{"formula": "(-111)-oriented monoclinic HfO2 after surface hydroxylation (2.3 × 10¹⁴ terminal and 2.3 × 10¹⁴ bridging OH groups/cm²)", "case": "N atom (in C12H29N3Ta; bonded to 2 C and Ta, and to Hf of the surface) of the adsorbed product of the step O-H* + Ta(NtBu)(NEt2)3 → O-Ta(NtBu)(NEt2)2* + HNEt2, surface concentration Γ = 0.76 nm⁻²", "xc": "r2SCAN ΔSCF on r2SCAN+rVV10 geometries", "remark": "its lab check passed, but had no case like this; the product may have lower forms", "core-level N 1s binding energy (from the vacuum level of the adsorbate-free surface, calibrated to one measured line) [eV]": 402.95}
{"formula": "(0001) face of beta-Si3N4 bearing 6.0 NH2 and 6.0 NH species per square nanometre", "case": "N atom (in C12H29N3Ta; bonded to C and Ta) of the adsorbed product of the step N-H* + Ta(NtBu)(NEt2)3 → N-Ta(NtBu)(NEt2)2* + HNEt2, surface concentration Γ = 0.67 nm⁻²", "xc": "HSE06 ΔSCF on r2SCAN+rVV10 geometries", "remark": "its lab check passed, but had no case like this; the product may have lower forms", "core-level N 1s binding energy (from the vacuum level of the adsorbate-free surface, calibrated to one measured line) [eV]": 400.83, "core-level N 1s binding-energy shift (relative to the substrate's own line) [eV]": 0.39}
{"formula": "α-cristobalite SiO2(101) surface with 4.9 F atoms per nm²", "case": "N atom (in C9H17N2Zr; bonded to 2 C and Zr; one of 2 alike) of reacted ZrCp(NMe2)3 (split into C9H17FN2Zr (with F from the slab, with no bond to the surface) and C2H6N (on Si)), surface concentration Γ = 0.61 nm⁻²", "xc": "r2SCAN ΔSCF on r2SCAN+rVV10 geometries", "remark": "its lab check passed, but had no case like this; other products may be lower", "core-level N 1s binding energy (from the vacuum level of the adsorbate-free surface, calibrated to one measured line) [eV]": 403.30}